{"compound": "monoclinic Ir2Cu3Zn4", "space_group": "C2/m, #12", "method": "DFT (r2SCAN)", "electronic density of states at the Fermi level N(EF) [per eV per atom]": 0.33}
{"compound": "tetragonal ScMgZr2", "space_group": "P4mm, #99", "method": "DFT (r2SCAN)", "nearest-neighbour Sc–Zr distance [Å]": 3.17, "shortest Zr–Zr distance [Å]": 3.19, "nearest-neighbour Mg–Zr distance [Å]": 3.22}
{"compound": "tetragonal La2Ni4AgSn3", "space_group": "P-4m2, #115", "method": "DFT (r2SCAN)", "plasma frequency [eV]": 3.77, "root-mean-square Fermi velocity [×10⁵ m/s]": 3.86, "ρ0λ product [×10⁻¹⁶ Ω m²]": 14.5, "ωp,min [eV]": 2.80, "max. plasma freq. [eV]": 4.17, "electrical resistivity times electron mean free path (ρ·λ) for transport along the best axis [×10⁻¹⁶ Ω m²]": 11.9}
{"compound": "trigonal RbPd2Se3", "space_group": "P-3m1, #164", "method": "r²SCAN+rVV10", "average electron effective mass [m₀]": 0.56}
{"compound": "orthorhombic LaTiSe3", "space_group": "Pnma, #62", "method": "DFT (r2SCAN)", "effective electron mass in the b direction [m₀]": 1.7, "electron effective mass along the a axis [m₀]": 3.2, "effective electron mass in the c direction [m₀]": 5.4}
{"compound": "orthorhombic SrPtAu2In", "space_group": "Imm2, #44", "method": "DFT (r2SCAN)", "remark": "metallic, and in good metals electrons carry most of the heat", "K/G": 4.57, "longitudinal acoustic velocity [km s⁻¹]": 3.06, "shear-wave speed cs [km s⁻¹]": 1.26, "vm [km s⁻¹]": 1.42, "ΘD [K]": 150, "κL,min [W/(m·K)]": 0.39}
{"compound": "rhombohedral Cs4Ce3YSe8", "space_group": "R-3m, #166", "method": "r²SCAN+rVV10", "Bader partial charge averaged over Cs sites [e]": 0.77, "Bader partial charge averaged over Ce sites [e]": 1.82, "Bader partial charge averaged over Y sites [e]": 1.99, "Bader partial charge averaged over Se sites [e]": -1.32}
{"compound": "triclinic SnSO4", "space_group": "P-1, #2", "method": "r²SCAN+rVV10", "elastic tensor component C11 [GPa]": 59.0, "elastic tensor component C12 [GPa]": 16.6, "elastic tensor component C13 [GPa]": 11.4, "elastic tensor component C22 [GPa]": 48.0, "elastic tensor component C23 [GPa]": 19.8, "elastic tensor component C33 [GPa]": 75.5}
{"compound": "hexagonal Zr4AuC2Bi", "space_group": "P-6m2, #187", "method": "DFT (r2SCAN)", "Bader partial charge averaged over Zr sites [e]": 1.67, "Bader partial charge averaged over Au sites [e]": -1.35, "Bader partial charge averaged over C sites [e]": -2.21, "Bader partial charge averaged over Bi sites [e]": -0.91}
{"compound": "TiNbGa2", "space_group": "Amm2", "method": "DFT (r2SCAN)", "magnitude of the Nb quadrupole coupling constant [MHz]": 18.1, "highest nuclear quadrupole resonance frequency of niobium [MHz]": 3.00}
{"compound": "Na2NpTiS4", "space_group": "P2/m", "method": "DFT (r2SCAN)", "principal component of the electric field gradient at the titanium site [×10²¹ V/m²]": -3.65, "Ti-site field-gradient asymmetry parameter": 0.72, "magnitude of the Ti quadrupole coupling constant [MHz]": 21.8, "highest nuclear quadrupole resonance frequency of titanium [MHz]": 4.41}
{"compound": "tetragonal Ca4MgPd3", "space_group": "I4/mcm, #140", "method": "DFT (r2SCAN)", "ρλ figure of merit along the worst transport axis [×10⁻¹⁶ Ω m²]": 28.9}